DFT results

r²SCAN+rVV10 gives cation-codoped polar orthorhombic HfO2 containing Y (12.5% of cation sites) and Mo (6.25% of cation sites) (unstressed, one Hf26Y4Mo2O64 SQS, uniform polarization inversion, SA-type oxygen displacement across the cation planes, Pbcm structure on the path) (remark: not checked against measurements) an energy barrier for polarization reversal of 179.9 meV per formula unit, an energy offset of the reversed-polarization state from the starting state, without dopant migration of 2.9 meV per formula unit and a half of the polarisation reversal 2P_s along the c-axis of 71.4 μC/cm².
harmonic transition-state theory on r²SCAN+rVV10//rev-vdW-DF2 gives Al(CH3CH(CH2)CH3)(CH3O)* ⟶ Al(CH3O)* + CH3CH(CH2)CH3* over the Al termination of D023-type ZrAl3(110) (remark: the same calculation in rev-vdW-DF2 missed its lab check on barriers) a log10 of the forward rate coefficient in s⁻¹ at 200 °C of 3.3, a log10 of the forward rate coefficient in s⁻¹ at 300 °C of 5.0, a log10 of the forward rate coefficient in s⁻¹ at 400 °C of 6.2 and a log10 of the reverse reaction rate per site in s⁻¹ at unit coverages and 300 °C of 11.5.
hybrid DFT (HSE06) predicts that interstitial H in the Si2N2O/Si(001) interface region (on the a-Si2N2O side, 0.4 Å from interface 2, bonds to N: 1 at charge +1, 1 at charge -1) (remark: one site in one model; one charge is only metastable; the H stays a proton, with its electrons on the stack's own atoms; this method missed its lab check) has a Fermi energy relative to the Si VBM at which charge states +1 and 0 are equally stable of 1.83 eV, a distance of the (+1/0) trap level below EC of Si of -0.71 eV, a (+1/0) charge transition level above the a-Si2N2O VBM of 3.60 eV, an Ec − E(+1/0), amorphous Si2N2O of 1.41 eV, a Fermi energy relative to the Si VBM at which charge states +1 and -1 are equally stable of 1.37 eV and a distance of the (+1/-1) trap level below EC of Si of -0.24 eV.
DFT (r2SCAN) predicts that an O atom (bonded to 1 In and 3 Zn; 3.38 Å from the defect) at an O vacancy (charge +2; the missing O was bonded to 1 In and 2 Zn; nearest metals Zn at 2.0 Å, In at 2.1 Å, Zn at 2.4 Å, Zn at 3.4 Å and Zn at 3.4 Å) in amorphous In-Zn oxide (In:Zn = 1:1) (remark: not checked against measurements; a learned potential made the glass; includes a lasting rearrangement of the glass; without the cell's charged background, about 0.2 eV higher per unit of positive charge; with the core hole its sign may differ) has an O 1s binding energy shift without final-state effects, relative to the O average in the defect-free film of 0.49 eV and an initial-state O 1s core-level binding energy shift relative to the same atom in the defect-free structure of 0.39 eV.
DD-PBE0 on HSE06 geometries predicts that the V_Mg–B_Mg complex in B1 MgO (charge 0, spin 1/2, about Cs symmetry, nucleus: Mg with 6 O at 2.03 to 2.14 Å, 2.14 Å from the atom with the most spin, mean of 2 alike, the higher in isotropic coupling's size of 2 such) (remark: HSE06, which gave the structure, may spread the hole too far) has a ²⁵Mg quadrupolar coupling constant CQ of 4.18 MHz and a ∫(ρ↑ − ρ↓) dV over the atom's Voronoi cell of -0.005 electrons.
B2GP-PLYP-D3(BJ)//ωB97X-D3(BJ) gives gaseous YCl2(OSiMe3) (name: dichloro(trimethylsiloxo)yttrium) (remark: not checked against measurements) a vertical ionization potential of 10.17 eV, an IE_ad of 9.14 eV, an electron affinity (vertical) of 1.05 eV, an EA_ad of 1.21 eV and a negative-ion vertical detachment energy of 1.48 eV.
DFT (PBEsol) predicts that ZrO2 + 6.25 at.% Tb (cation basis), orthorhombic Pbca, antipolar, with 1.56% of O sites empty to balance the dopant charge (fully relaxed Zr30Tb2O63 supercell, one special quasi-random structure) (remark: not checked against measurements) has an E − E_Pca2_1 of -6.0 meV per formula unit.
HISS gives Se on O's site in monoclinic ZrO2 in P21/c (on the O site with 3 Zr neighbours at a mean 2.09 Å, net spin 1 μB at charge +3 and 0 μB at charge +2) (remark: it has rearranged away from the named sites; one charge is never the lowest (negative U)) a configuration coordinate displacement ΔQ for the +3/+2 transition of 2.54 amu^½ Å and a maximum displacement of any atom between the q = +3 and q = +2 geometries of 0.26 Å.
DFT (r2SCAN) gives Ga on Si's site next to Se on Si's site in diamond cubic Si in Fd-3m (net spin 0 μB at charge +1 and 1 μB at charge 0) (remark: depends on the cell's size; from an extrapolated curve; such barriers missed their lab check, and real ones can be far lower) an electron capture barrier Eb (classical, CCD, initial charge state q = +1) of 0.24 eV.
rev-vdW-DF2 gives SiH2Cl adsorbed on Si-terminated C54-TiSi2(111) precovered with 1.7 C6H6 per nm² (1.82 nm² cell) (remark: this method missed its lab check on clean surfaces) a formation energy taking SiH4(g), HCl(g) and H2(g) as reference states of -1.54 eV.
DFT-LDA gives 6L MoS2 with layer sequence AbA–BcB–AbA–CaC–AbA–BcB (bottom to top) (site order: bottom to top, uppercase = anion) (remark: not checked against measurements; the LDA lacks long-range dispersion) an interlayer binding energy Eb per interface of 12.56 meV/Å^2.
PBEsol on HSE06 geometries gives Cu on Zn's site next to a vacancy of O in wurtzite ZnO in P63mc (charge 0, spin 1/2, about Cs symmetry, nucleus: Cu with 3 O at 1.91 to 1.95 Å, part of the defect and with the most spin) (remark: this charge is never the stable one; not a gapped ground state in this method) a ∫(ρ↑ − ρ↓) dV over the atom's Voronoi cell of 0.457 electrons.
r²SCAN on r²SCAN+rVV10 geometries predicts that one N2 molecule in Ta3N5 in non-crystalline form (lowest-energy site in one cell, centered 1.84 Å from the nearest atom of the pristine glass, shortest N–N contact 2.31 Å) (remark: not checked against measurements; a learned potential made the glass; bonds of the glass change; for the intact gas, which may also react with the glass) has an incorporation energy relative to the isolated gas species (negative if bound) of 1.57 eV.
DFT (r2SCAN) predicts that interstitial Ni at the Ga core of the 30° Shockley partial in GaP in F-43m (Burgers vector 1/6⟨112⟩, line along ⟨110⟩, glide plane (111), core structure: glide set, with its core atoms paired along the line, one defect per 15.4 Å of line) (remark: this method missed its lab check in Si) has an Eb to the dislocation (Eb > 0 attractive), EF − E_VBM = 0.42 eV of 0.76 eV and an Eb to the dislocation (Eb > 0 attractive), EF − E_VBM = 1.47 eV of 0.61 eV.
PBEsol (partly with r²SCAN force constants) + T-matrix predicts that Gd on Zn's site in ZnInGaO4 in R3m (ordered model, charge +1) (remark: not checked against measurements; the defect's scattering is probably a little low; a charged defect's resonance can depend on the cell's size; the real, disordered material conducts heat much less well) has a f_res,min from the phonon scattering phase shifts, sharp or broad resonance of 2.1 THz.
HSE06 on r²SCAN+rVV10 geometries gives nonpolar orthorhombic Pbcn Hf0.5Zr0.5O2 co-doped with 3.12% La on the cation sublattice and 1.56% F on the anion sublattice (fully relaxed Zr16Hf15LaO63F supercell, one special quasi-random structure) (remark: not checked against measurements) a highest occupied level relative to that of the polar Pca2_1 phase, aligned at the anions of -0.29 eV and a ΔEC relative to the polar Pca21 phase (aligned at the anions) of 0.19 eV.
DFT (r2SCAN) gives Ge on Mo's site in MoP in P-6m2 (rich limits set by the pure elements or spontaneous vacancies, ignoring other compounds) (remark: not checked against measurements) a Ge impurity formation energy in the Mo-rich limit, referenced to bulk Ge of 4.37 eV and a Ge impurity formation energy in the P-rich limit, referenced to bulk Ge of 2.96 eV.
DD-PBE0 on HSE06 geometries predicts that the point defect Cr_Hf in ordered Hf0.5Zr0.5O2 in Pc, No. 7 (polar orthorhombic phase, Hf and Zr in alternate (001) planes, charge -2, spin 2, about C1 symmetry, nucleus: O with 1 Hf at 2.01 Å, 1 Cr at 2.09 Å and 1 Zr at 2.11 Å, 2.09 Å from the atom with the most spin) has an isotropic ¹⁷O hyperfine constant A_iso of 1.53 MHz, a ¹⁷O dipolar hyperfine coupling T (A∥ = a_iso + 2T) of 0.39 MHz, a ¹⁷O quadrupole coupling constant of 1.70 MHz and a ∫(ρ↑ − ρ↓) dV over the atom's Voronoi cell of 0.024 electrons.
RPBE ΔSCF on r²SCAN+rVV10 geometries predicts that a C atom (bonded to 3 H and Si) of intact adsorbed SiMe(NMe2)3 on pristine Cu(111) (θ = 1.14 nm⁻²) (remark: its lab check passed, but had no case like this; the hole is probably overscreened in this small cell) has an EB(C 1s) (EF = 0, calibrated to one experimental line) of 284.72 eV.
RPBE//r²SCAN+rVV10 predicts that the etch step (*O)2SiCl2 + Cl2(g) → (*O)SiCl3 + *OCl (Cl2 breaking the Si-O back bond; once the site has reacted with 1 HCl) on chlorine-covered α-cristobalite SiO2(101) at 4.9 Cl atoms/nm² (simulation cell of 1.63 nm²) (remark: r2SCAN+rVV10 missed its lab check on barriers; a lower path may exist) has an activation barrier relative to the adsorbed reactants of 2.66 eV, a ΔE‡ measured from the separated reactants of 2.88 eV, a reverse activation energy of 0.88 eV and a ΔE‡_overall (maximum of Ej − Ei with state j after state i) of 2.88 eV.
DFT (r2SCAN) predicts that the (50-53) twin boundary of TaN in its WC-type structure (remark: not checked against measurements; a lower structure may exist; the cut leaves faces that lie above the crystal's plain ones) has an interfacial work of separation of 3.89 J/m2.
DFT (r2SCAN) gives C on N's site next to Mg on B's site in BN in F-43m (in its lowest form at each charge) (remark: not checked against measurements) a lowest eigenvalue of the elastic dipole tensor in charge state 0 (positive for lattice expansion) of 20.2 eV, an intermediate principal elastic dipole component, charge 0 (sign convention: positive = expansive) of 30.4 eV and a P1 in the 0 charge state (elastic dipole principal values ordered P1 ≥ P2 ≥ P3, positive for dilatation of the crystal) of 30.4 eV.
DFT (r2SCAN) gives an O atom (bonded to 1 In and 3 Zn; 3.27 Å from the defect) at interstitial H (charge -1; as H on metal; nearest metals Zn at 1.6 Å, In at 2.0 Å, In at 3.3 Å, In at 3.3 Å and Zn at 3.4 Å) in amorphous InGaZnO_x (In/Ga/Zn molar ratio 5/1/6) (remark: such values missed their lab check; a learned potential made the glass; usually not the lowest form at this charge) a nuclear quadrupole coupling constant C_Q of ¹⁷O of 2.15 MHz and an electric field gradient asymmetry parameter of 0.42.
hybrid DFT (HSE06) predicts that the V_Ga–Sn_Ga complex in cubic GaAs (charge state 0, S = 1, approximately Cs symmetry) (remark: probably depends on the cell's size) has a total net spin on arsenic atoms of 1.74 electrons, a total net spin on gallium atoms of 0.26 electrons and a total net spin on tin atoms of 0.01 electrons.